DFT results

1. H-terminated Si(111) (one H per surface Si atom), band of the Si-H stretch of SiH bonded to three Si (9 modes per cell), 1.2 nm² cell: rev-vdW-DF2 (remark: not checked against measurements) IR band intensity per simulation cell (electric field along the surface normal) 140 km/mol